First-principles data

When S$_2$Sc$_5$Se$_6$ in P2$_1$ is calculated with r2SCAN, the bulk modulus B is 46 GPa. We ran PBEsol on AgLa$_2$Pd$_5$S$_8$ in Pmmm and found that its bulk modulus B is 106 GPa. We ran RPBE on NdNiSb$_2$ (1 0 1) in P4/nmm and found that its O adsorption energy (RPBE) is -0.85 eV. We ran G₀W₀@r2SCAN (with r2SCAN's spin-orbit coupling added) on Zn4Al2SbAsSe4 in C2 and found that its theoretical G0W0+SOC direct band gap is 1.98 eV and its theoretical difference between the direct and fundamental band gaps (G0W0+SOC) is 0.00 eV. We ran the study of a defect in HSE06 (with r2SCAN's lattice and size correction) on Br on S's site in BeS in R3m and found that its HSE06 depth of the Br donor level below the CBM is 0.45 eV, its HSE06 acceptor ionisation energy of the defect, measured from the top of the valence band is 4.00 eV and its deepest defect transition level measured from the nearer of the VBM and CBM (HSE06) is 0.45 eV. When Hf2TiSn2C2 in R-3m is calculated with r2SCAN, the volume is 16.3 Å^3/atom. When I$_4$Nb$_2$Se$_3$Te in P$\bar{1}$ is calculated with r2SCAN+rVV10, the volume is 30.9 Å^3/atom. When Li$_3$Sb$_2$Y in P$\bar{3}$m1 is calculated with r2SCAN+rVV10, the bulk modulus B is 48 GPa.